Simulation summary

[GGA-PBEsol] Pd2Ni2GeSi3 in Pm, monoclinic: shortest Ni–neighbor distance in the first coordination shell = 2.354 angstrom, longest center-to-vertex distance in the Ni coordination polyhedron = 2.854 angstrom
[PET-OMAD-S (machine-learned potential)] Zr2Ti3N5 in C2/m, +3% uniaxial strain along [001]: V/N = 10.4 A^3/atom
[MACE-MPA-0 (machine-learned potential)] KLaNb2O6 in P4/mmm: V/N = 13.5 A^3/atom
[GGA-PBE] ordered Ga0.5Al0.5Sb in Cm, monoclinic: V/N = 30.0 A^3/atom
[GW (G0W0 from PBE)] cubic BAs in F-43m, cubic: computed direct gap E_g,dir = 4.098 eV [expt.: smallest direct gap = 4.12 eV (298 K, ellipsometry)]
[GGA-PBE] ZrSiO4 in C2: theoretical density = 2.139 g/cc, average nearest-neighbour interatomic distance = 1.712 angstrom, lattice constant a = 5.877 angstrom, b = 10.18 angstrom, unit-cell edge length c = 9.519 angstrom, conventional unit cell angle β = 90.00 deg [expt.: ZrSiO4 (α, I41/amd): density = 4.7 g/cm³]
[DFT-LDA] Ga3Ge in Pm-3m (remark: doubtful): DOS within ~0.2 eV of E_F = 0.345 states/eV per atom, avg. Fermi velocity v_F = 11.85 10⁵ m/s
[MACE-MPA-0 (machine-learned potential)] Cu2CoGa in Fm-3m, cubic: V/N = 12.3 A^3/atom
[GGA-PBE] MoIrAgCu in P3m1, trigonal: theoretical density = 12.56 g/cc, average nearest-neighbour interatomic distance = 2.696 angstrom, lattice constant a = 2.783 angstrom, unit-cell edge length c = 9.060 angstrom, Mo-site bond length averaged over the 12 nearest neighbours = 2.734 angstrom
[PET-OMat-S (machine-learned potential)] T′-Sm2CuO4 in I4/mmm: V/N = 13.4 A^3/atom
[r²SCAN] Ge2Sb2Se5 in Cm, monoclinic: theoretical density = 5.420 g/cc, average nearest-neighbour interatomic distance = 2.619 angstrom, lattice constant a = 12.73 angstrom, b = 5.705 angstrom, unit-cell edge length c = 8.972 angstrom, conventional unit cell angle β = 132.6 deg
[SCAN] KLiNb2O6 in R3m, rhombohedral, ε_biax = +0.8% in the (0001) plane (remark: doubtful): hole conductivity effective mass (directional harmonic mean) = 2.113 m_0
[DFT-LDA] ordered Sn0.5Ge0.5O2 in P21/c, monoclinic: computed band-gap energy = 0.61 eV
[GGA-PBEsol] Ba3HfTi2O9 in Amm2, orthorhombic: CBM effective mass = 0.80 m_0
[GGA-PBEsol] ordered Al0.5In0.5N in R-3m, rhombohedral (remark: doubtful): hole conductivity effective mass (directional harmonic mean) = 0.699 m_0
[GGA-PBEsol] Mg2CdZnTe4 in Pm, monoclinic: computed band-gap energy = 1.31 eV
[r2SCAN+rVV10] Pd3TeSe5 in P3m1, trigonal: V/N = 20.6 A^3/atom
[GGA-PBE] Sr2Pd5Cd5 in P-6m2, hexagonal, ε_biax = -1.2% in the (0001) plane: out-of-plane strain ε_⊥ for the (0001) orientation = 0.857 %
[PET-OMat-S (machine-learned potential)] AuCu2 in Fd-3m (remark: without LO-TO splitting): ω_max(Γ) = 327 cm^-1
[DFT-LDA] BiAlO3 in R3m, rhombohedral, +1.5% biaxial (0001) strain at constant perpendicular cell length: CBM effective mass = 0.27 m_0
[PBE+D3] K2LuAgI6 in Fm-3m: CBM effective mass = 0.22 m_0
[GGA-PBE] HfSeTe, sheet, biaxial strain ε_∥ = +3.6% (remark: doubtful: the k-mesh, or the interpolation on it, may be too coarse): lowest ω_opt(Γ) (< 0 if imaginary) = -58.62 cm^-1
[DFT-LDA] HfO2 in P42/nmc, tetragonal, ε_biax = -3.6% in the (100) plane: lowest ω_opt(Γ) (< 0 if imaginary) = 98.68 cm^-1
[PET-MAD-S 1.6 (machine-learned potential)] ZrSiC2 in P3m1, trigonal: lowest ω_opt(Γ) (< 0 if imaginary) = 40.23 cm^-1
[PBE+D3(BJ)] SnO in Pmn21, orthorhombic: lattice constant a = 3.347 angstrom, b = 5.718 angstrom, theoretical density = 5.977 g/cc, average nearest-neighbour interatomic distance = 2.149 angstrom, shortest O–neighbor distance in the first coordination shell = 2.149 angstrom, longest center-to-vertex distance in the O coordination polyhedron = 2.163 angstrom [expt.: SnO (tetragonal, P4/nmm): density = 6.446 g/cm³]
[MACE-MPA-0 (machine-learned potential)] Ta6WB7 in C2/m, monoclinic (remark: without LO-TO splitting): ω_max(Γ) = 664 cm^-1
[GGA-PBEsol] Li2ZrMoO6 in R3, rhombohedral: computed direct gap E_g,dir = 2.751 eV
[HSE03] ordered W0.5Mo0.5S2, sheet, uniaxial strain of +1% in the sheet plane, transverse to the shortest primitive vector: conduction band minimum below the vacuum level = 3.97 eV
[GGA-PBEsol] In2ScAlN4 in Pm, monoclinic: theoretical density = 5.369 g/cc, average nearest-neighbour interatomic distance = 2.001 angstrom, lattice constant a = 5.858 angstrom, b = 3.385 angstrom, unit-cell edge length c = 5.932 angstrom, conventional unit cell angle β = 109.9 deg
[GGA-PBE] SiWO5 in Pmma, orthorhombic: computed band-gap energy = 0.00 eV
[PET-OMat-S (machine-learned potential)] CaZnGeSe3 in P-6, hexagonal: elastic stiffness coefficient c11 = 64.60 GPa, elastic stiffness coefficient c12 = 50.74 GPa, elastic stiffness coefficient c13 = 11.71 GPa, elastic stiffness coefficient c33 = 96.91 GPa, elastic stiffness coefficient c44 = -36.61 GPa
[MACE-MPA-0 (machine-learned potential)] Na2WSe4 in P-62m, hexagonal: formation energy = -0.52 eV per atom